Simulation summary

At the PET-OMAD-S (machine-learned potential) level, a neutral missing Ti atom (next to 4 Cu and 8 Ti) in CuTi$_{3}$ (No. 123) (32-atom supercell, Cu-rich conditions) shows a formation enthalpy of 1.8 eV.
At the r2SCAN level, InRuLa$_{3}$ (No. 194) shows a density of electronic states g(E) within roughly 0.2 eV on either side of the Fermi level of 0.528 states/eV per atom.
According to PBEsol, CdLa$_{2}$As$_{4}$ (No. 115) has a density of electronic states g(E) within roughly 0.4 eV on either side of the Fermi level of 0.253 states/eV per atom.
According to PET-OMAD-S (machine-learned potential), LaScCu4 (P6/mmm) (remark: doubtful: it relaxed to a cell whose proportions differ from the given one's by over 8%) has a wavenumber of the lowest-lying optical phonon at the Brillouin zone centre (negative if imaginary) of 52.10 1/cm.
At the PBEsol+SOC level, a neutral Cl vacancy (next to 1 Mg and 2 Mn) in a sheet of Mg2MnCl6 (27-atom cell) shows a total spin magnetic moment of the cell of 14 Bohr magnetons, a max. atomic spin moment m$_{s}$ of 4.439 Bohr magnetons and a largest orbital moment magnitude on any atom of 0.006 Bohr magnetons.
At the r2SCAN level, the (001) surface plane of MnP-type RhGe (slab thickness = 12.9 Å) shows a workfunction of 4.6 eV.
At the HSE06 level, Ta at the Ti position in MoTiSTe$_{3}$ (No. 156) (1 of 4 replaced) (remark: doubtful: it includes the strain energy of another functional's geometry) shows a substitutional energy of 1.1 eV.
At the PBEsol level, AgSc$_{3}$Mg$_{4}$ (No. 123) shows a compression modulus of 55 GPa.
At the mBEEF level, CaPd2Sn (Pmmn) shows a density of electronic states g(E) within roughly 0.4 eV on either side of the Fermi level of 0.396 states/eV per atom.
According to r2SCAN, Pb at the Ga position (site 2 of 2) in Ga$_{2}$In$_{3}$P$_{4}$As (No. 8) (1 of 6 replaced) (remark: doubtful) has a substitutional energy of 1.8 eV.
At the mTASK level, Mg at the Ag position in AgKSiF$_{6}$ (No. 149) (1 of 6 replaced) (remark: doubtful: the result may have an error that comes from the set-up or the analysis) shows a max. atomic spin moment m$_{s}$ of 0.206 Bohr magnetons.
At the PBEsol level, Cr$_{2}$Mn$_{3}$RbS$_{8}$ (No. 12) shows a total magnetic moment per atom of 0.9 μ_B/atom.
According to r2SCAN, the (10$\bar{1}$1) surface plane of Ag$_{2}$Pt$_{3}$ (No. 166) (slab thickness = 9.6 Å) has a mean nearest-neighbour distance of 2.715 Å, a slab thickness between the outermost nuclei of 8.999 Å and a min. internuclear distance of 2.648 Å.
At the HSE06 level, the (10-10) surface of Ca2Ag (P-62m) (7.1 Å film) shows a workfunction of 2.8 eV.
According to BEEF-vdW, In substituting for Al (9-fold site) in RuAl3 (P42/mnm) (1 in 24) (remark: doubtful: it includes the strain energy of another functional's geometry) has a substitutional energy of 0.8 eV.
According to PBEsol, Si substituting for P (site 1 of 2) in SrP (P-62m) (1 in 18) (remark: doubtful) has a total spin magnetic moment of the cell of 0.500 Bohr magnetons and a max. atomic spin moment m$_{s}$ of 0.087 Bohr magnetons.